{"compound": "COOH adsorbed on Mo(110) precovered with 3.6 PF3 per nm²", "system": "1.12 nm² cell", "method": "rev-vdW-DF2", "shortest O–Mo bond length between adsorbate and surface [Å]": 2.17, "shortest C–Mo bond length between adsorbate and surface [Å]": 2.12, "longest O-C bond length in the adsorbate [Å]": 1.34, "d_O–H of the adsorbed species [Å]": 0.98}